DFT results

[r2SCAN+rVV10] freestanding ZrO2 membrane with (010) faces and 4 cation layers, derived from the centrosymmetric Pbcn polymorph, clean slab, indexed to a 5.0 × 5.6 × 5.2 Å bulk cell (remark: not checked against measurements; the Pbcn crystal isn't quite a minimum; it may have no barrier to the lower form; only metastable; the k-mesh can miss a band edge): ionisation potential averaged over the two faces = 4.57 eV, electron affinity χ (two-surface average) = 1.33 eV, calculated band-gap energy (counting any surface states) = 3.2 eV
[HSE06 on r2SCAN+rVV10 geometries] freestanding (100)-oriented antipolar Pbca Hf0.5Zr0.5O2 thin film with a thickness of 5 cation layers, clean slab, Hf and Zr on alternating planes, indexed to a 10.0 × 5.2 × 5.1 Å bulk cell (remark: not checked against measurements; the k-mesh can miss a band edge): ionisation energy on the higher-vacuum-level side = 8.19 eV, ionisation potential referenced to the lower of the two faces' vacuum levels = 7.90 eV, EA (higher-vacuum-level surface) = 3.16 eV, electron affinity χ at the face with the lower vacuum level = 2.87 eV, calculated band-gap energy (counting any surface states) = 5.0 eV
[HSE06 on r2SCAN+rVV10 geometries] freestanding (210)-oriented antipolar Pbca HfO2 thin film with a thickness of 3 cation layers, clean slab, indexed to a 10.0 × 5.2 × 5.0 Å bulk cell (remark: this method missed its lab check; it may have no barrier to the lower form; only metastable; the k-mesh can miss a band edge): ionization energy from the bulk VBM at the surface with the higher vacuum level = 6.84 eV, ionization energy from the bulk VBM at the surface with the lower vacuum level = 6.81 eV
[r2SCAN+rVV10] free-standing (0001) film of 6 cation layers cut from layered hexagonal (P63/mmc) ZnO, clean slab, indexed to a 3.4 × 3.4 × 4.4 Å bulk cell (remark: the same calculation in HSE06 missed its lab check; the k-mesh can miss a band edge): bulk-referenced ionization potential (average of the two surfaces) = 5.69 eV